monoclinic VWNb2O8 (space group P2/m), F(O) center (next to 2 Nb and 1 W), 1 out of 16
functional: RPBE
N(E) within ~0.4 eV of EF: 0.465 states/eV per atom
spin polarization near EF: 25.41 %
net spin magnetic moment per cell: 2.738 Bohr magnetons
largest single-site spin moment (m_max): 1.211 Bohr magnetons

orthorhombic Pb2CdRh2Ge (space group Fmm2)
functional: LDA
N(E) within ~0.4 eV of EF: 0.493 states/eV per atom

TaWS4 (space group P-6m2), Sb substituting for S (next to 3 W), 1 in 16
functional: PBE+D3(BJ)
remark: doubtful
N(E) within ~0.4 eV of EF: 0.473 states/eV per atom

Ti2CN (space group R-3m)
functional: PBEsol
N(E) within ~0.4 eV of EF: 0.308 states/eV per atom

tetragonal Si2CGe (space group P-4m2), neutral Li(i) center, cell size N_atoms = 32
functional: revPBE+D3(BJ)
N(E) within ~0.4 eV of EF: 0.158 states/eV per atom

monoclinic Zr7HfC3N5 (space group Cm)
functional: PBEsol
N(E) within ~0.4 eV of EF: 0.264 states/eV per atom
ΔH_mix relative to HfZr7N8 (C2/m) and HfZr7C8 (C2/m): -39.56 meV atom⁻¹

hexagonal tungsten mononitride (space group P6_3mc), (10-10) slab, 7.5 Å thick
functional: PBEsol
N(E) within ~0.4 eV of EF: 0.575 states/eV per atom

hexagonal VWSe2Te2 (space group P-6m2), neutral Se(i) center, cell size N_atoms = 24
functional: r2SCAN
N(E) within ~0.4 eV of EF: 0.311 states/eV per atom
spin polarization near EF: -2.74 %
net spin magnetic moment per cell: 1.995 Bohr magnetons
largest single-site spin moment (m_max): 1.227 Bohr magnetons

trigonal Mo2W3C2P3 (space group P3m1), Ta(Mo) center (site 2 of 2), x_Ta = 25%
functional: PBEsol
N(E) within ~0.4 eV of EF: 0.342 states/eV per atom

monoclinic PtPd3Ge2Si2 (space group Pm)
functional: LAK
N(E) within ~0.4 eV of EF: 0.242 states/eV per atom

HfCoNiSi2 (space group I-4m2)
functional: PBE
N(E) within ~0.4 eV of EF: 0.662 states/eV per atom

orthorhombic PtRu2 (space group Immm), Mn(Ru) center, 1 out of 18
functional: r2SCAN
N(E) within ~0.4 eV of EF: 0.854 states/eV per atom
spin polarization near EF: -0.53 %
net spin magnetic moment per cell: 0.724 Bohr magnetons
largest single-site spin moment (m_max): 3.523 Bohr magnetons

Si5PC2 (space group Cm), close pair
functional: AM05
N(E) within ~0.4 eV of EF: 0.204 states/eV per atom

trigonal WTaS2Se2 (space group P3m1), Br(S) center (next to 3 Ta), 1 out of 8
functional: PBE+D3(BJ)
N(E) within ~0.4 eV of EF: 0.255 states/eV per atom

trigonal VTiS4 (space group P-3m1), Ga(V) center, doped at 1 in 4, biaxially strained by -2.4% in the (0001) plane
functional: LDA
N(E) within ~0.4 eV of EF: 0.407 states/eV per atom
spin polarization near EF: 7.13 %
largest single-site spin moment (m_max): 0.222 Bohr magnetons

tetragonal NiNb4Si (space group P4/mcc)
functional: PBEsol
N(E) within ~0.4 eV of EF: 0.863 states/eV per atom

trigonal C2As2Te (space group P-3m1)
functional: r2SCAN+D3(BJ)
N(E) within ~0.4 eV of EF: 0.228 states/eV per atom

orthorhombic NiPdGeSi (space group Pmn2_1), Ga(Si) center, 1 out of 8
functional: PBE
N(E) within ~0.4 eV of EF: 0.309 states/eV per atom

Li2ZrRh4Bi (space group R-3m), neutral Li-on-Zr antisite, 32-atom cell
functional: PBE
N(E) within ~0.4 eV of EF: 0.404 states/eV per atom

MoWN2 (space group P-6m2)
functional: PBEsol
N(E) within ~0.4 eV of EF: 0.542 states/eV per atom

hexagonal Bi3Th5 (space group P6_3/mcm)
functional: r2SCAN+SOC
N(E) within ~0.4 eV of EF: 1.052 states/eV per atom

monoclinic Ti2GeSi3 (space group C2)
functional: LDA
N(E) within ~0.4 eV of EF: 0.360 states/eV per atom

TiW3Al2C2 (space group P3m1), V substituting for W (site 2 of 3), 1 in 12
functional: r2SCAN
N(E) within ~0.4 eV of EF: 0.431 states/eV per atom

cubic Mo4ZrHf (space group F-43m), Cr(Mo) center, x_Cr = 25%
functional: r2SCAN
N(E) within ~0.4 eV of EF: 0.609 states/eV per atom